Simulation summary

According to r²SCAN, Ca2Ta3N6 (space group P63/mcm) has an enthalpy of formation of -1.03 eV/atom.

At the r²SCAN level, CaCoPt4AuSn (space group P4/mmm) shows a cell volume per atom of 16.6 Å³ per atom.

At the r²SCAN+rVV10 level, CdFeMn2Te4 (space group I-42m, tetragonal) shows a calculated bandgap energy of 0.66 eV.

At the r²SCAN level, Cs2Pd9Pt4Rh2Te30 (space group P-31m) shows a shear modulus G of 23 GPa and a Young's modulus E of 59 GPa.